DFT results

[ωB97M-V/SMD//B3LYP-D4] second saddle point along the path for aqueous-phase Si–N cleavage by HF2⁻ in a Si(NHSiH3)F2–NHSiH3 cluster representing silicon nitride, 3 further explicit waters, etchant at 1 mol/L, associative path; at this point: 2 H transfers: Wiberg bond index (WBI) for the Si-N bond to the departing group = 0.79, partial charge on the central Si from IAO population analysis = 1.92 e, leaving-nitrogen IAO charge = -1.19 e
[ωB97M-V/SMD//B3LYP-D4] first transition state (TS1) for breaking the Si-N bond of the Si3N4 model cluster Si(OH)3-NH2 with HF2⁻(aq), 3 further explicit waters, etchant at 1 mol/L, associative path; at this point: Si-F forms: Wiberg bond index (WBI) for the Si-N bond to the departing group = 0.50, partial charge on the central Si from IAO population analysis = 1.90 e, leaving-nitrogen IAO charge = -0.78 e, Wiberg bond index (WBI) for the incipient Si–F bond = 0.14
[ωB97M-V/SMD//B3LYP-D4] fifth transition state in the aqueous cleavage of the Si-N bond of Si(NH2)2F-NHSiH3 (a cluster model of silicon nitride) by water, 2 further explicit waters, in pure water, associative path; at this point: Si-N breaks: Wiberg bond index (WBI) for the Si-N bond to the departing group = 0.17, partial charge on the central Si from IAO population analysis = 1.82 e, leaving-nitrogen IAO charge = -0.98 e
[ωB97M-V/SMD//B3LYP-D4] the seventh transition state in the aqueous cleavage of the Si-N bond of Si(NH2)2F-NHSiH3 (a cluster model of silicon nitride) by water (helped by H2SO4), 3 further explicit waters, etchant at 1 mol/L, its parts already together, associative path; at this point: Si-O forms: Wiberg bond index (WBI) for the Si-N bond to the departing group = 0.53, partial charge on the central Si from IAO population analysis = 1.86 e, leaving-nitrogen IAO charge = -0.95 e, Wiberg bond index (WBI) for the incipient Si–O bond = 0.05